Computed values

Compound & Space group & Theory & Result \\
\hline
KPrGeSe4 & P21 & r2SCAN+rVV10 & electrons per atom (filled shells, K 3p) 6.0; band centre from the valence band top (filled shells, K 3p) -13.31 eV; electrons per atom (filled shells, Pr 5d) 1.8; electrons per atom (filled shells, Ge 4s) 1.2; band centre from the valence band top (filled shells, Ge 4s) -9.37 eV; electrons per atom (filled shells, Ge 4p) 2.3 \\
La$_{4}$Al$_{2}$S (lanthanum aluminum sulfide) & C2/m & DFT (r2SCAN) & electrons per atom (filled shells, S 3p) 4.4; band centre from the Fermi level (filled shells, S 3p) -4.37 eV \\
NiRh$_{5}$Zn$_{2}$B$_{2}$ (nickel rhodium zinc boride) & P4/mbm & DFT (r2SCAN) & electrons per atom (filled shells, B 2p) 2.4; band centre from the Fermi level (filled shells, B 2p) -4.90 eV \\
La6GaGe2 & Immm & DFT (r2SCAN) & electrons per atom (filled shells, Ga 4p) 2.2; band centre from the Fermi level (filled shells, Ga 4p) -1.22 eV; electrons per atom (filled shells, Ge 4s) 1.3; band centre from the Fermi level (filled shells, Ge 4s) -8.09 eV; electrons per atom (filled shells, Ge 4p) 2.8; band centre from the Fermi level (filled shells, Ge 4p) -2.06 eV \\
NaLiAg$_{2}$Cl$_{4}$ (sodium lithium silver chloride) & Pmn2$_{1}$ & r2SCAN+rVV10 & electrons per atom (filled shells, Ag 4d) 9.9; band centre from the valence band top (filled shells, Ag 4d) -2.42 eV; electrons per atom (filled shells, Cl 3p) 5.7; band centre from the valence band top (filled shells, Cl 3p) -3.54 eV \\
Ba$_{2}$Yb(BO$_{3}$)$_{2}$Cl & P2$_{1}$/m & DFT (r2SCAN) & electrons per atom (filled shells, Ba 5p) 5.9; band centre from the valence band top (filled shells, Ba 5p) -10.99 eV; electrons per atom (filled shells, Yb 5d) 1.2; band centre from the valence band top (filled shells, Yb 5d) -3.57 eV; electrons per atom (filled shells, Yb 4f) 13; band centre from the valence band top (filled shells, Yb 4f) -1.27 eV \\
Sc$_{2}$Rh$_{5}$InGe$_{2}$ (scandium rhodium indium germanide) & P4/mbm & DFT (r2SCAN) & electrons per atom (filled shells, In 5p) 2.2; band centre from the Fermi level (filled shells, In 5p) -3.26 eV; electrons per atom (filled shells, Ge 4s) 1.3; band centre from the Fermi level (filled shells, Ge 4s) -10.26 eV; electrons per atom (filled shells, Ge 4p) 2.8; band centre from the Fermi level (filled shells, Ge 4p) -4.62 eV \\
Li$_{2}$PbThTe$_{4}$ (lithium lead thorium telluride) & P2/m & r2SCAN+rVV10 & electrons per atom (filled shells, Pb 6s) 2.0; band centre from the valence band top (filled shells, Pb 6s) -7.22 eV; electrons per atom (filled shells, Pb 6p) 1.8; electrons per atom (filled shells, Th 6d) 2.4; electrons per atom (filled shells, Th 5f) 0.6; band centre from the valence band top (filled shells, Th 5f) -1.38 eV \\
intermetallic LaCuAgSn$_{2}$ & I-4m2 & DFT (r2SCAN) & electrons per atom (filled shells, La 5d) 2.2; band centre from the Fermi level (filled shells, La 5d) -2.18 eV; electrons per atom (filled shells, La 4f) 0.2; band centre from the Fermi level (filled shells, La 4f) -1.46 eV; electrons per atom (filled shells, Cu 3d) 9.8; band centre from the Fermi level (filled shells, Cu 3d) -3.02 eV \\
EuTeO$_{4}$ & P2 & DFT (r2SCAN) & electrons per atom (filled shells, Te 5p) 1.4; band centre from the Fermi level (filled shells, Te 5p) -6.65 eV; electrons per atom (filled shells, O 2p) 4.9; band centre from the Fermi level (filled shells, O 2p) -4.00 eV \\
Ti5Pd6Zn & Immm & DFT (r2SCAN) & electrons per atom (filled shells, Ti 3d) 2.8; band centre from the Fermi level (filled shells, Ti 3d) -1.95 eV; electrons per atom (filled shells, Pd 4d) 9.2; band centre from the Fermi level (filled shells, Pd 4d) -3.88 eV; electrons per atom (filled shells, Zn 3d) 10; band centre from the Fermi level (filled shells, Zn 3d) -7.43 eV \\
ZrTi4N & C2/c & DFT (r2SCAN) & electrons per atom (filled shells, Zr 4d) 3.3; band centre from the Fermi level (filled shells, Zr 4d) -1.42 eV; electrons per atom (filled shells, Ti 3d) 2.8; band centre from the Fermi level (filled shells, Ti 3d) -1.44 eV; electrons per atom (filled shells, N 2p) 4.2; band centre from the Fermi level (filled shells, N 2p) -5.25 eV \\
intermetallic YPd$_{2}$Sn$_{2}$ & P4/nmm & DFT (r2SCAN) & electrons per atom (filled shells, Y 4d) 1.9; band centre from the Fermi level (filled shells, Y 4d) -2.08 eV; electrons per atom (filled shells, Pd 4d) 9.3; band centre from the Fermi level (filled shells, Pd 4d) -3.51 eV; electrons per atom (filled shells, Sn 5s) 1.3; band centre from the Fermi level (filled shells, Sn 5s) -7.95 eV \\
intermetallic Pt$_{4}$Au & R-3m & DFT (r2SCAN) & electrons per atom (filled shells, Pt 5d) 9.0; band centre from the Fermi level (filled shells, Pt 5d) -3.22 eV; electrons per atom (filled shells, Au 5d) 9.7; band centre from the Fermi level (filled shells, Au 5d) -4.31 eV \\
Fe8Ni & I4/mmm & DFT (r2SCAN) & electrons per atom (filled shells, Fe 3d) 6.8; band centre from the Fermi level (filled shells, Fe 3d) -2.49 eV; electrons per atom (filled shells, Ni 3d) 8.7; band centre from the Fermi level (filled shells, Ni 3d) -3.03 eV \\
La$_{3}$PtIn$_{3}$Ge$_{2}$ (lanthanum platinum indium germanide) & P-62m & DFT (r2SCAN) & electrons per atom (filled shells, La 5d) 2.2; band centre from the Fermi level (filled shells, La 5d) -2.46 eV; electrons per atom (filled shells, La 4f) 0.2; band centre from the Fermi level (filled shells, La 4f) -1.87 eV; electrons per atom (filled shells, Pt 5d) 8.9; band centre from the Fermi level (filled shells, Pt 5d) -3.59 eV \\
intermetallic Ti$_{2}$FeNiBi$_{2}$ & I-42d & DFT (r2SCAN) & electrons per atom (filled shells, Ti 3d) 2.9; band centre from the valence band top (filled shells, Ti 3d) -1.90 eV; electrons per atom (filled shells, Fe 3d) 7.0; band centre from the valence band top (filled shells, Fe 3d) -1.85 eV; electrons per atom (filled shells, Ni 3d) 8.9; band centre from the valence band top (filled shells, Ni 3d) -2.56 eV \\
K$_{8}$SrPo$_{6}$ & I-42m & r2SCAN+rVV10 & electrons per atom (filled shells, K 3p) 6.0; band centre from the Fermi level (filled shells, K 3p) -13.89 eV; electrons per atom (filled shells, Po 6p) 5.1; band centre from the Fermi level (filled shells, Po 6p) -0.75 eV \\
K$_{2}$AmTe$_{3}$O$_{12}$ & R-3m & DFT (r2SCAN) & electrons per atom (filled shells, K 3p) 6.0; band centre from the valence band top (filled shells, K 3p) -12.98 eV; electrons per atom (filled shells, Am 6d) 1.4; band centre from the valence band top (filled shells, Am 6d) -3.81 eV; electrons per atom (filled shells, Am 5f) 5.9; band centre from the valence band top (filled shells, Am 5f) -1.07 eV \\
Rb$_{3}$TaF$_{8}$ (rubidium tantalum fluoride) & P6$_{3}$mc & DFT (r2SCAN) & electrons per atom (filled shells, Rb 4p) 6.0; band centre from the valence band top (filled shells, Rb 4p) -8.03 eV; electrons per atom (filled shells, Ta 5d) 2.0; band centre from the valence band top (filled shells, Ta 5d) -5.21 eV; electrons per atom (filled shells, F 2p) 5.6; band centre from the valence band top (filled shells, F 2p) -3.24 eV \\
C$_{38}$H$_{16}$Cl$_{8}$O$_{4}$S$_{4}$ & P-1 & r2SCAN+rVV10 & electrons per atom (filled shells, C 2p) 2.6; band centre from the valence band top (filled shells, C 2p) -5.99 eV; electrons per atom (filled shells, H 1s) 0.7; band centre from the valence band top (filled shells, H 1s) -6.94 eV; electrons per atom (filled shells, O 2p) 4.6; band centre from the valence band top (filled shells, O 2p) -4.47 eV \\
K$_{2}$NaV$_{5}$O$_{14}$·5H$_{2}$O & P-1 & DFT (r2SCAN) & electrons per atom (filled shells, K 3p) 6.0; band centre from the valence band top (filled shells, K 3p) -10.91 eV; electrons per atom (filled shells, V 3d) 2.9; band centre from the valence band top (filled shells, V 3d) -3.14 eV; electrons per atom (filled shells, O 2p) 4.8; band centre from the valence band top (filled shells, O 2p) -2.33 eV \\
intermetallic Ti$_{4}$Al$_{3}$ & P6/mmm & DFT (r2SCAN) & electrons per atom (filled shells, Ti 3d) 2.9; band centre from the Fermi level (filled shells, Ti 3d) -1.16 eV; electrons per atom (filled shells, Al 3p) 2.6; band centre from the Fermi level (filled shells, Al 3p) -3.15 eV \\
La$_{2}$PdPtSi$_{4}$ (lanthanum palladium platinum silicide) & Amm2 & DFT (r2SCAN) & electrons per atom (filled shells, La 5d) 2.3; band centre from the Fermi level (filled shells, La 5d) -2.64 eV; electrons per atom (filled shells, La 4f) 0.2; band centre from the Fermi level (filled shells, La 4f) -1.90 eV; electrons per atom (filled shells, Pd 4d) 9.2; band centre from the Fermi level (filled shells, Pd 4d) -4.27 eV \\
PuOCl$_{2}$ & Immm & r2SCAN+rVV10 & electrons per atom (filled shells, Pu 6d) 1.4; band centre from the valence band top (filled shells, Pu 6d) -3.79 eV; electrons per atom (filled shells, Pu 5f) 4.9; band centre from the valence band top (filled shells, Pu 5f) -1.37 eV; electrons per atom (filled shells, O 2p) 4.5; band centre from the valence band top (filled shells, O 2p) -3.39 eV \\
CuVTe$_{2}$ (copper vanadium telluride) & P2$_{1}$/m & DFT (r2SCAN) & electrons per atom (filled shells, Te 5p) 4.5; band centre from the Fermi level (filled shells, Te 5p) -3.41 eV \\
Li$_{2}$CoCr$_{2}$O$_{6}$ (lithium cobalt chromium oxide) & C2/m & r2SCAN+U & electrons per atom (filled shells, Co 3d) 7.2; band centre from the Fermi level (filled shells, Co 3d) -2.49 eV; electrons per atom (filled shells, Cr 3d) 4.0; band centre from the Fermi level (filled shells, Cr 3d) -2.87 eV; electrons per atom (filled shells, O 2p) 5.0; band centre from the Fermi level (filled shells, O 2p) -3.72 eV \\
intermetallic Mg$_{3}$Ag$_{4}$Ga & I4/mmm & DFT (r2SCAN) & electrons per atom (filled shells, Ag 4d) 9.9; band centre from the Fermi level (filled shells, Ag 4d) -5.53 eV; electrons per atom (filled shells, Ga 4s) 1.5; band centre from the Fermi level (filled shells, Ga 4s) -6.57 eV; electrons per atom (filled shells, Ga 4p) 3.2; band centre from the Fermi level (filled shells, Ga 4p) -3.14 eV \\
CsPbRhF$_{6}$ (cesium lead rhodium fluoride) & Imma & DFT (r2SCAN) & electrons per atom (filled shells, Cs 5p) 6.0; band centre from the valence band top (filled shells, Cs 5p) -6.66 eV; electrons per atom (filled shells, Pb 6s) 1.9; band centre from the valence band top (filled shells, Pb 6s) -5.65 eV; electrons per atom (filled shells, Pb 6p) 0.7; band centre from the valence band top (filled shells, Pb 6p) -4.44 eV \\
LaAc(AsO4)2 & I-4m2 & DFT (r2SCAN) & electrons per atom (filled shells, Ac 5f) 0.4; band centre from the valence band top (filled shells, Ac 5f) -1.81 eV; electrons per atom (filled shells, As 4s) 0.5; band centre from the valence band top (filled shells, As 4s) -7.53 eV; electrons per atom (filled shells, As 4p) 1.2; band centre from the valence band top (filled shells, As 4p) -4.11 eV \\
CH8N3O3P & P21 & r2SCAN+rVV10 & electrons per atom (filled shells, C 2p) 1.8; band centre from the valence band top (filled shells, C 2p) -5.79 eV; electrons per atom (filled shells, H 1s) 0.5; band centre from the valence band top (filled shells, H 1s) -6.61 eV; electrons per atom (filled shells, P 3p) 1.5; band centre from the valence band top (filled shells, P 3p) -5.29 eV \\
C$_{11}$H$_{20}$Cl$_{2}$GeN$_{2}$ & Cc & r2SCAN+rVV10 & electrons per atom (filled shells, N 2p) 3.2; band centre from the valence band top (filled shells, N 2p) -6.01 eV; electrons per atom (filled shells, H 1s) 0.7; band centre from the valence band top (filled shells, H 1s) -4.78 eV; electrons per atom (filled shells, Ge 4s) 1.7; band centre from the valence band top (filled shells, Ge 4s) -5.24 eV \\